Calculated properties

(101)-oriented SiO₂ in the alpha-cristobalite phase with 4.9 surface Cl atoms per nm², etch step (*O)2SiCl2 + HCl(g) → (*O)SiCl3 + *OH (HCl breaking the Si-O back bond; once the site has reacted with 1 HCl), periodic slab with a lateral area of 1.63 nm² by transition-state theory on rev-vdW-DF2//r2SCAN+rVV10 (remark: r2SCAN+rVV10 missed its lab check on barriers) => log₁₀ of the barrier-crossing rate (s⁻¹ per free site) from the gas phase at 25 °C and 1 Torr -21.8, log₁₀ of the barrier-crossing rate (s⁻¹ per free site) from the gas phase at 250 °C and 1 Torr -11.7, log₁₀ of the barrier-crossing rate (s⁻¹ per free site) from the gas phase at 600 °C and 1 Torr -6.2, log10 of the rate constant in s⁻¹ for passage from the adsorbed state through the TS at 25 °C -14.3
amorphous-phase GaF₃, ligand transfer F* + SiHCl(CH3)2 → Cl* + SiHF(CH3)2, which hands Cl to a top Ga atom (originally bonded to 5 F), lateral cell area of 1.39 nm² by transition-state theory on HSE06-D3(BJ)//r2SCAN+rVV10 (remark: r2SCAN+rVV10 missed its lab check on barriers; one site of one small amorphous model) => log10 r (r in s⁻¹ per free site) from the gas phase at 1 Torr, 150 °C 2.8, log10 r (r in s⁻¹ per free site) from the gas phase at 1 Torr, 250 °C 2.3, log10 r (r in s⁻¹ per free site) from the gas phase at 1 Torr, 350 °C 2.0, lg(k/s⁻¹) at 150 °C, reactant already adsorbed 9.2, lg(k/s⁻¹) at 250 °C, reactant already adsorbed 9.8, lg(k/s⁻¹) at 350 °C, reactant already adsorbed 10.2
diamond(100)-(2×1), with one H on each dimer atom, etch step (*C)2(*CH)CH + H(g) → (*C)2CH2 + *CH• (H• breaking the C-C dimer bond), 1.01 nm² cell by transition-state theory on r2SCAN+rVV10 (remark: this method missed its lab check on barriers; semilocal DFT tends to lower or remove radicals' barriers) => log10 r (r in s⁻¹ per free site) from the gas phase at 1 Torr, 25 °C -17.9, log10 r (r in s⁻¹ per free site) from the gas phase at 1 Torr, 250 °C -7.9, log10 r (r in s⁻¹ per free site) from the gas phase at 1 Torr, 600 °C -2.6, lg(k/s⁻¹) at 25 °C, reactant already adsorbed -13.0
bare AlAs(110), reaction GeH4(g) → GeH3* + H* (dissociative adsorption; GeH3 goes to the Al atom and H to the As atom) at two bonded surface atoms (bare Al and bare As), periodic cell with a 1.36 nm² cross section by transition-state theory on r2SCAN+rVV10 (remark: this method missed its lab check on barriers) => log10 of the barrier-crossing rate in s⁻¹ per vacant site from the gas phase at 400 °C and 1 Torr -1.2, log10 of the barrier-crossing rate in s⁻¹ per vacant site from the gas phase at 550 °C and 1 Torr -0.3, log10 of the barrier-crossing rate in s⁻¹ per vacant site from the gas phase at 700 °C and 1 Torr 0.4, lg(k/s⁻¹) for passage over the barrier from the adsorbed state at 400 °C 5.0, lg(k/s⁻¹) for passage over the barrier from the adsorbed state at 550 °C 6.4, lg(k/s⁻¹) for passage over the barrier from the adsorbed state at 700 °C 7.4